Simulation summary

CCSD(T)//ωB97X-D3(BJ) run on gas-phase ion-pair formation e⁻ + SnH2(OMe2) → SnH2⁻ + Me2O⁺ + e⁻ (remark: not checked against measurements) finished: thermochemical threshold energy at 0 K = 9.41 eV
ωB97M-V//PBE0-D3(BJ) run on gas-phase reaction WEt5 → WEt4 + Et finished: bond dissociation enthalpy at 298 K = 155.8 kJ/mol, Gibbs energy of reaction at 298 K and 1 bar = 94 kJ/mol, Gibbs energy of reaction at 500 K and 1 bar = 53 kJ/mol, Gibbs energy of reaction at 700 K and 1 bar = 14 kJ/mol
PBE0-D3(BJ)//ωB97X-D3(BJ) run on gas-phase dissociative ionization e⁻ + AlEt2Cl → AlEt2⁺ + Cl + 2 e⁻ (remark: not checked against measurements) finished: thermochemical threshold energy at 0 K = 11.22 eV
rev-vdW-DF2 run on Mo(OH)Cl4* decomposition to MoOCl4* + H* over Mo/N-terminated β-Mo2N(001) finished: O-H distance in the transition state (breaking bond) = 1.31 Å, magnitude of the transition state's imaginary frequency (rigid slab) = 1510 cm-1, net Bader charge on the adsorbate in the transition state = -1.46 e, zero-point correction to the forward barrier = -0.20 eV
HISS run on near-interface N dangling bond back-bonded to two Si for Si3N4 on polar GaN faces, 5.5 Å into the amorphous Si3N4 from interface 1, the Ga face, (0001), of GaN against Si3N4, total charge 0, reaction: N• + H2 → N-H + H (remark: one path at one site in one model; an end point may not be fully relaxed; the path dips below its end; not checked against measurements) finished: energy of the final state relative to the neutral dangling bond alone and H2 in the gas = 0.02 eV
HSE06 on r²SCAN geometries run on reduced-density amorphous InGaZnO4 (ρ = 4.75 g cm⁻³), H atom (neighbours Zn at 1.68 Å (which has 3 O), Ga at 1.95 Å (4 O); nearest O at 2.62 and 2.69 Å) at interstitial H (charge 0; as H on metal; nearest metals Zn at 1.7 Å, Ga at 2.0 Å, Zn at 3.3 Å, Zn at 3.7 Å and In at 3.7 Å) (remark: a learned potential made the glass; the structure isn't a minimum in HSE06; this form is never the stable one in HSE06) finished: isotropic ¹H hyperfine coupling = 604 MHz, principal ¹H hyperfine value (smallest in size) = 602 MHz, principal ¹H hyperfine value (middle in size) = 604 MHz, principal ¹H hyperfine value (largest in size) = 607 MHz
LDA run on monoclinic (P21/c) ZrO2 with Al on 6.25% of the cation sites, Ce on 3.12% of the cation sites and compensating vacancies on 1.56% of the O sites, stress-free, one quasi-random Zr29Al2CeO63 cell (remark: not checked against measurements) finished: calculated band gap (counting any defect levels) = 2.11 eV
RPBE//rev-vdW-DF2 run on the reaction H2* → 2 H* on Si-terminated CoSi2(111) precovered with 2.0 Co(Cp) per nm², 1.49 nm² cell (remark: the clean surface was searched harder than the layer; the clean surface's cell may differ in width; the clean surface's value is doubtful; it binds differently on the clean surface) finished: energy of the transition state less that on the clean surface, both relative to the gas = 0.46 eV
r²SCAN-D4/SMD//B3LYP-D4 with no outer waters run on aqueous conversion of [Sn(C6H6O7)(OH)2(H2O)2] (distorted octahedral, singlet, ligand bound by 1 alcohol O and 1 carboxyl O, protonated at carboxyl O ×2) to [Sn(C6H5O7)(OH)(H2O)2] (octahedral, singlet, ligand bound by 1 alcohol O and 2 carboxyl O, protonated at carboxyl O), balanced by liquid water; ligand, in any protonation state: citrate (remark: not checked against measurements) finished: standard Gibbs energy change at 25 °C = 2.8 kJ/mol
ωB97M-V//ωB97X-D3(BJ) run on SiOF2⁻ + F dissociation channel of electron attachment to an isolated SiF3O molecule (remark: not checked against measurements) finished: thermochemical threshold energy at 0 K = 2.71 eV
r²SCAN+rVV10//rev-vdW-DF2 run on CH2CNHC adsorbed on the Rh (111) facet (remark: the same calculation in rev-vdW-DF2 missed its lab check; the slab's lower magnetic state isn't used) finished: formation energy (against CH4(g), NH3(g) and H2(g)) = 4.01 eV
r²SCAN+rVV10 run on amorphous SiO2 with 4.1 OH per nm², surface O atom (bonded to Si, and to C of the adsorbate; 2.3 Å below the adsorbate-free surface's top heavy atom) beside reacted CO2 (inserted into a surface Si-O bond), coverage 0.69 per nm² (remark: one small patch, and a learned potential made the glass; the surface is metastable, as it has a lower form; other products may be lower) finished: bond length O-Si = 1.67 Å, bond length O-C (to the adsorbate) = 1.33 Å